Computed values

KRh2Ge2 (space group I4/mmm) was studied in r2SCAN, where its average volume per atom equals 20 Å^3/atom.

příbramite (CuSbSe2) (space group No. 62) was studied in PBE, where its net magnetic moment μ equals 0.0 μB/atom.

LuRbS2 (space group No. 166) (gap: HSE06) was studied in the Bethe-Salpeter equation (on r2SCAN's bands), where its BSE binding energy of the lowest singlet exciton equals 0.495 eV, its splitting between the lowest singlet and the lowest bright exciton equals 0.000 meV, its total oscillator strength f_tot of the first bright exciton equals 0.70 per nm³, its oscillator strength of the first bright exciton along its strongest polarization direction equals 1.0 per nm³ and its exciton singlet–triplet splitting equals 122.0 meV.

PbPaF7 (space group P21/m) was studied in r2SCAN, where its calculated VBM–CBM gap equals 3.9 eV.

Within r2SCAN, the (0001) surface of Y2B2Br (space group P-6m2) is found to have a γ_surf of 0.7 J/m2.

D in Pd with 1000 ppm vacancies at 300 °C and +0.8 GPa was studied in our DFT code (LDA) (remark: positive pressure is hydrostatic tension), where its migration barrier equals 0.292 eV, its binding energy at the trapping site equals 0.200 eV and its log₁₀[D_app/(m² s⁻¹)] equals -9.421.

the silicon dimer terminated by H2N– (left) and –Br (right) at a strain of +1.5% was studied in VASP (PBE, initial state), where its N 1s BE shift equals -0.39 eV.

La3Pt2 (space group Pm-3m) was studied in r2SCAN+rVV10, where its heat of formation equals -0.2 eV atom⁻¹.

Within r2SCAN+rVV10, BaNa2Te2 (space group No. 164) is found to have a heat of formation of -1.5 eV atom⁻¹.

Within RPBE, orthorhombic WB (111) is found to have a ΔE_N (RPBE) of -0.46 eV, a ΔE_O (RPBE) of -0.56 eV and a difference in energy of adsorption (N minus O) at the GGA-RPBE level of 0.10 eV.

the Ge primary knock-on atom in GaP strained by +2% was studied in PBEsol Born-Oppenheimer dynamics, where its displacement threshold T_d equals 8.89 eV.

PbLiF3 (010) (space group No. 38) was studied in r2SCAN, where its γ_surf equals 0.4 J/m2.

Interstitial H in Pt4Al3Ge (space group R3) was studied in r2SCAN, where its E_b of one added H atom equals -1.14 eV, its relaxation volume Ω_rel of an interstitial hydrogen atom equals 6.3 Å^3 and its total magnetic moment of the cell with one extra H atom relative to the pristine cell equals 0.00 Bohr magnetons.

Within r2SCAN, AgNi8Ca3 (space group No. 160) is found to have a heat of formation of -0.1 eV atom⁻¹.

Within PBE, the (10-10) surface of C14 CeOs2 (space group P63/mmc) is found to have a γ_surf of 2.0 J/m2.

Nb2TeSe2O13 (space group No. 5) was studied in HSE06+D3, where its calculated VBM–CBM gap equals 2.9 eV.

HfBrCl (space group No. 164) was studied in HSE06+D3, where its average volume per atom equals 21 Å^3/atom.

WAl2O6 (space group No. 162) was studied in r2SCAN+rVV10, where its net magnetic moment μ equals 0.0 μB/atom.

Within r2SCAN+U (on a learned potential's structures, which DFT didn't relax again where its forces were small, with any size correction from that potential's own relaxations), VCr3Li2O8 (space group No. 166) is found to have an activation energy for lithium vacancy hopping of 0.27 eV.

Within r2SCAN+U, scaled to measurement, Ca2ZnGe2O7 (space group P-421m) is found to have a Mn²⁺ luminescence energy from r2SCAN+U of 2.43 eV.

Hg2Mg (space group No. 62) was studied in r2SCAN, where its density ρ equals 10.77 g cm⁻³, its formation energy with respect to competing phases equals 30 meV/atom, its atomisation energy per atom equals 1.00 eV atom⁻¹ and its electronic DOS g(E_F) equals 0.35 per eV per atom.

SnNi3Si (space group No. 187) was studied in r2SCAN, where its average volume per atom equals 13 Å^3/atom.

Within r2SCAN, the (0001) surface of Zr2Tl2C (space group P-3m1) is found to have a γ_surf of 0.7 J/m2.

Within our DFT code (r2SCAN), the Sc-first Zr3Si5/Si interface with 1/3 Ga in plane 1 and a doping concentration of 3 × 10²⁰ cm⁻³ is found to have a Schottky barrier to the conduction band of 0.336 eV, a depth of the Fermi level E_F inside the slab's energy bands of 0.00 eV and a log10 of the p-type contact resistance-area product of -8.65 Ω cm².